Ge(100)-(2×1), with one H on each dimer atom, Xe atom (no bond to the surface) of reacted XeF2 (split into Xe (with no bond to the surface) and 2 × F (on Ge)), coverage 0.78 per nm² by HSE06 ΔSCF on r2SCAN+rVV10 geometries (remark: its lab check passed, but had no case like this; other products may be lower) -> binding energy Eb of the xenon 3d5/2 level with respect to the vacuum level of the surface without adsorbates (calibrated to one measured line) 675.02 eV
BN in No. 216, Si(B)–S(N) complex, charge 0, atom: Si with 3 N at 1.64 to 1.74 Å, 1 B at 1.92 Å and 1 S at 2.12 Å, part of the defect by HSE06 ΔSCF on r2SCAN geometries (remark: such values missed their lab check; the frozen core may make Si's shifts 10 to 20% too large) -> Si 2p XPS chemical shift vs. Si on the B site (q = +1) -2.89 eV